Simulation summary

L12 PdCu3 in Pm-3m
functional: GGA-PBEsol
remark: without LO-TO splitting
highest phonon wavenumber at q = 0 (without LO–TO splitting): 250 cm-1

GaNiFeMn in No. 216, 2.5 GPa
functional: HSE
remark: doubtful: the run may have ended in a false, metastable or unconverged electronic or spin state
largest local spin magnetic moment μ_spin: 3.925 Bohr magnetons